{"compound": "bare monoclinic HfO2(-111)", "system": "Cl atom (in C2H6ClSi; bonded to Si, and to Hf of the surface) of reacted SiMe2Cl2 (split into C2H6ClSi (on Hf and O) and Cl (on Hf)), coverage 0.76 per nm²", "method": "r²SCAN ΔSCF on r²SCAN+rVV10 geometries", "remark": "not checked against measurements; other products may be lower", "core-level Cl 2p3/2 binding-energy shift (relative to Cl bonded to Si in gaseous SiMe2Cl2) [eV]": -0.56, "initial-state part of the Cl 2p3/2 shift (relative to Cl bonded to Si in gaseous SiMe2Cl2) [eV]": 0.73, "final-state (screening) part of the Cl 2p3/2 shift (relative to Cl bonded to Si in gaseous SiMe2Cl2) [eV]": -1.29}